B<sub>2</sub>CdPt<sub>4</sub>Tl (I-42m) by DFT (PBEsol) -> density 12.42 g/cc, energy relative to competing phases 96 meV per atom, DOS at E<sub>F</sub> 0.17 per eV per atom
AuBi<sub>9</sub>Nb<sub>4</sub>O<sub>36</sub>W<sub>4</sub> (Pm) by r2SCAN meta-GGA -> density 8.48 g/cc, energy relative to competing phases 46 meV per atom, cohesive energy per atom 5.41 eV atom⁻¹
CuO<sub>3</sub>ScZn (R3m) by r2SCAN meta-GGA -> density 4.95 g/cc, energy relative to competing phases 11 meV per atom, cohesive energy per atom 5.26 eV atom⁻¹
Zr28Ti8In8Pb5SnC20Bi6Te (Cm) by r2SCAN meta-GGA -> density 7.46 g/cc, energy relative to competing phases 58 meV per atom, cohesive energy per atom 5.97 eV atom⁻¹, DOS at E<sub>F</sub> 0.26 per eV per atom
InSe (P-3m1) by r2SCAN+rVV10 -> density 5.46 g/cc, energy relative to competing phases -38 meV per atom, cohesive energy per atom 3.31 eV atom⁻¹; vs experiment: InSe (rhombohedral, R3m): density 5.53 g/cm³
CeCoSi (Pnma) by r2SCAN meta-GGA -> density 7.47 g/cc, energy relative to competing phases 32 meV per atom, cohesive energy per atom 5.07 eV atom⁻¹, DOS at E<sub>F</sub> 0.60 per eV per atom
Al<sub>7</sub>Ti<sub>8</sub>W<sub>17</sub> (Fm-3m) by r2SCAN meta-GGA -> density 12.17 g/cc, energy relative to competing phases 140 meV per atom, cohesive energy per atom 6.27 eV atom⁻¹, DOS at E<sub>F</sub> 0.88 per eV per atom
MnGeO4 (Pbcn) by r2SCAN+rVV10 -> density 5.85 g/cc, energy relative to competing phases 58 meV per atom, cohesive energy per atom 5.06 eV atom⁻¹
HgMnPd (Cc) by r2SCAN meta-GGA -> density 11.83 g/cc, cohesive energy per atom 2.82 eV atom⁻¹, DOS at E<sub>F</sub> 0.334 per eV per atom
Bi<sub>29</sub>In<sub>31</sub>O (Cm) by r2SCAN meta-GGA -> density 8.38 g/cc, energy relative to competing phases 78 meV per atom, cohesive energy per atom 2.41 eV atom⁻¹, DOS at E<sub>F</sub> 0.24 per eV per atom
TaRe4C3 (P-6m2) by r2SCAN meta-GGA -> density 17.39 g/cc, energy relative to competing phases 101 meV per atom, cohesive energy per atom 7.76 eV atom⁻¹, DOS at E<sub>F</sub> 0.29 per eV per atom
La<sub>3</sub>CmW<sub>6</sub>O<sub>24</sub> (P1) by r2SCAN meta-GGA -> density 7.00 g/cc, energy relative to competing phases 1 meV per atom, cohesive energy per atom 6.71 eV atom⁻¹
GaS<sub>4</sub>Tl<sub>5</sub> (Pmmn) by r2SCAN+rVV10 -> density 7.00 g/cc, energy relative to competing phases 51 meV per atom, cohesive energy per atom 3.22 eV atom⁻¹
AlMgO<sub>4</sub>V (Imma) by r2SCAN meta-GGA -> density 3.92 g/cc, energy relative to competing phases 22 meV per atom, cohesive energy per atom 6.04 eV atom⁻¹
Al<sub>2</sub>TiV (I4/mmm) by DFT (PBEsol) -> density 4.29 g/cc, energy relative to competing phases 30 meV per atom, DOS at E<sub>F</sub> 0.73 per eV per atom
SrPbTe2 (P4/mmm) by r2SCAN+rVV10 -> density 6.40 g/cc, energy relative to competing phases 8 meV per atom, cohesive energy per atom 3.77 eV atom⁻¹